formula	space group	method	result
Au<sub>2</sub>In<sub>3</sub>Sb	P-4m2	HSE06 hybrid DFT	elastic constant C<sub>33</sub> 94.66 GPa; elastic constant C<sub>44</sub> 16.36 GPa; ν<sub>VRH</sub> 0.383
La<sub>3</sub>IrNi<sub>2</sub>Sn<sub>3</sub>	P-62m	DFT (PBEsol)	elastic constant C<sub>33</sub> 169.5 GPa; elastic constant C<sub>44</sub> 58.86 GPa; ν<sub>VRH</sub> 0.287; polycrystalline P-wave velocity 4.243 km s⁻¹; isotropic aggregate V<sub>S</sub> 2.317 km s⁻¹; elastic-constant Debye temperature T<sub>D</sub> 275.4 K
NbRuN	P4/nmm	r2SCAN meta-GGA	elastic constant C<sub>33</sub> 444.9 GPa; elastic constant C<sub>44</sub> 133.8 GPa; ν<sub>VRH</sub> 0.277; polycrystalline P-wave velocity 7.256 km s⁻¹; isotropic aggregate V<sub>S</sub> 4.027 km s⁻¹; elastic-constant Debye temperature T<sub>D</sub> 583.6 K
BaTi<sub>4</sub>S<sub>8</sub>	R-3m	DFT (PBEsol)	elastic constant C<sub>33</sub> 65.46 GPa; elastic constant C<sub>44</sub> 17.02 GPa; ν<sub>VRH</sub> 0.244
La<sub>4</sub>Sc	I4/mmm	DFT (PBEsol)	elastic constant C<sub>33</sub> 45.95 GPa; elastic constant C<sub>44</sub> 26.23 GPa; ν<sub>VRH</sub> 0.217; polycrystalline P-wave velocity 3.054 km s⁻¹; isotropic aggregate V<sub>S</sub> 1.837 km s⁻¹; elastic-constant Debye temperature T<sub>D</sub> 191.2 K
MgCdSe<sub>2</sub>	I-42d	r2SCAN meta-GGA	elastic constant C<sub>33</sub> 63.27 GPa; elastic constant C<sub>44</sub> 23.92 GPa; ν<sub>VRH</sub> 0.353; polycrystalline P-wave velocity 4.029 km s⁻¹; isotropic aggregate V<sub>S</sub> 1.919 km s⁻¹; elastic-constant Debye temperature T<sub>D</sub> 212.9 K
YScCu<sub>2</sub>Ga<sub>2</sub>	P-3m1	DFT (PBEsol)	elastic constant C<sub>33</sub> 144.2 GPa; elastic constant C<sub>44</sub> 52.80 GPa; ν<sub>VRH</sub> 0.240; polycrystalline P-wave velocity 5.297 km s⁻¹; isotropic aggregate V<sub>S</sub> 3.096 km s⁻¹; elastic-constant Debye temperature T<sub>D</sub> 395.0 K
BaMg<sub>2</sub>P<sub>2</sub>O<sub>8</sub>	P-3	DFT (PBEsol)	elastic constant C<sub>33</sub> 102.2 GPa; elastic constant C<sub>44</sub> 21.41 GPa; ν<sub>VRH</sub> 0.351; polycrystalline P-wave velocity 5.755 km s⁻¹; isotropic aggregate V<sub>S</sub> 2.756 km s⁻¹; elastic-constant Debye temperature T<sub>D</sub> 372.0 K
In<sub>5</sub>AlN<sub>4</sub>P<sub>2</sub>	P3m1	HSE06 hybrid DFT	elastic constant C<sub>33</sub> 212.6 GPa; elastic constant C<sub>44</sub> 34.25 GPa; ν<sub>VRH</sub> 0.338; Vickers hardness (empirical model) 6.014 GPa
Y3ScAg2	P4/mmm	DFT (PBEsol)	elastic constant C<sub>33</sub> 79.39 GPa; elastic constant C<sub>44</sub> 39.06 GPa; ν<sub>VRH</sub> 0.292; polycrystalline P-wave velocity 4.143 km s⁻¹; isotropic aggregate V<sub>S</sub> 2.246 km s⁻¹; elastic-constant Debye temperature T<sub>D</sub> 256.9 K
CaZrIr2Al	I-4m2	DFT (PBEsol)	elastic constant C<sub>33</sub> 222.9 GPa; elastic constant C<sub>44</sub> 27.54 GPa; ν<sub>VRH</sub> 0.377; polycrystalline P-wave velocity 4.373 km s⁻¹; isotropic aggregate V<sub>S</sub> 1.942 km s⁻¹; elastic-constant Debye temperature T<sub>D</sub> 241.1 K
Pd<sub>3</sub>Ga	P6<sub>3</sub>/mmc	DFT (PBEsol)	elastic constant C<sub>33</sub> 286.9 GPa; elastic constant C<sub>44</sub> 3.20 GPa; ν<sub>VRH</sub> 0.463
BaCaSb	P4/nmm	DFT (PBEsol)	elastic constant C<sub>33</sub> 55.40 GPa; elastic constant C<sub>44</sub> 1.39 GPa; ν<sub>VRH</sub> 0.387
K2AuBr4	P4/mmm	DFT (PBEsol)	elastic constant C<sub>33</sub> 20.33 GPa; elastic constant C<sub>44</sub> 5.95 GPa; ν<sub>VRH</sub> 0.277; polycrystalline P-wave velocity 2.261 km s⁻¹; isotropic aggregate V<sub>S</sub> 1.256 km s⁻¹; elastic-constant Debye temperature T<sub>D</sub> 129.6 K
Mg<sub>3</sub>LaAl<sub>8</sub>	P3m1	SG4	elastic constant C<sub>33</sub> 126.4 GPa; elastic constant C<sub>44</sub> 34.64 GPa; ν<sub>VRH</sub> 0.276
WMo<sub>2</sub>Al	P4<sub>2</sub>/mmc	DFT (PBEsol)	elastic constant C<sub>33</sub> 498.9 GPa; elastic constant C<sub>44</sub> 113.9 GPa; ν<sub>VRH</sub> 0.268; polycrystalline P-wave velocity 6.224 km s⁻¹; isotropic aggregate V<sub>S</sub> 3.507 km s⁻¹; elastic-constant Debye temperature T<sub>D</sub> 471.1 K